the decomposition of Co(CO)₄* to Co(CO)₃* + CO* on Si-terminated CoSi₂(111) with an overlayer of 16.1 Si atoms nm⁻² (1.12 nm² cell) was studied in RPBE//rev-vdW-DF2 (remark: the barrier may be too high, as the path starts above the reactants' lowest state), where its forward barrier Ea,fwd, referenced to the adsorbed reactant equals 0.75 eV, its ETS − E(separately adsorbed products) equals 0.03 eV and its apparent activation energy relative to the gas-phase reactant equals 0.21 eV.
decomposition of adsorbed SiH₂CH₃ to adsorbed CH₃ and adsorbed SiH₂ on the Mo(110) surface was studied in rev-vdW-DF2 (remark: this method missed its lab check), where its forward barrier Ea,fwd, referenced to the adsorbed reactant equals 1.03 eV.
Within r2SCAN+rVV10//rev-vdW-DF2, the reaction Mo(HN(CH3)2)(N(CH3)2)(NH)* → Mo(N(CH3)2)(NH)* + HN(CH3)2* on Mo/N-terminated β-Mo2N(001) (remark: the same calculation in rev-vdW-DF2 missed its lab check; the barrier may be too low, as DFT didn't follow the whole path) is found to have a forward barrier Ea,fwd, referenced to the adsorbed reactant of 1.09 eV.
Within r2SCAN+rVV10//rev-vdW-DF2, the reaction Ir(C2H4)(Cp)* → Ir(C2H4)* + (Cp)* on Si-terminated IrSi(011) (axes b < a < c) (remark: the same calculation in rev-vdW-DF2 missed its lab check) is found to have a forward barrier Ea,fwd, referenced to the adsorbed reactant of 0.56 eV.
Within rev-vdW-DF2, the H-transfer step from adsorbed CH₃CH₂CHCH₂ to the Ir(211) surface, CH₃CH₂CHCH₂* → CH₃CHCHCH₂* + H* (remark: this method missed its lab check) is found to have a forward barrier Ea,fwd, referenced to the adsorbed reactant of 0.12 eV and an apparent activation energy relative to the gas-phase reactant of -2.00 eV.
Within rev-vdW-DF2, I atom transfer from adsorbed AlFI₂ to the Al-terminated Al₃Ta(110) surface, leaving AlFI* (remark: this method missed its lab check; the top lies below the separated reactants or products) is found to have a forward barrier Ea,fwd, referenced to the adsorbed reactant of 0.47 eV and an apparent activation energy relative to the gas-phase reactant of -2.18 eV.
Within r2SCAN+rVV10//rev-vdW-DF2, the B-transfer step from adsorbed BNB to the Ru(0001) surface, BNB* → BN* + B* (remark: the same calculation in rev-vdW-DF2 missed its lab check) is found to have a forward barrier Ea,fwd, referenced to the adsorbed reactant of 1.65 eV.
the H-transfer step from adsorbed CH₂NH₂ to the Rh(111) surface, CH₂NH₂* → CHNH₂* + H* was studied in optB88-vdW//rev-vdW-DF2 (remark: the same calculation in rev-vdW-DF2 missed its lab check), where its forward barrier Ea,fwd, referenced to the adsorbed reactant equals 0.60 eV.